Calculated properties

Ba4AgI5 (space group Immm, #71)
functional: r²SCAN+rVV10
nearest neighbours (Ag–Ba): 3.31 Å
nearest neighbours (Ba–I): 3.45 Å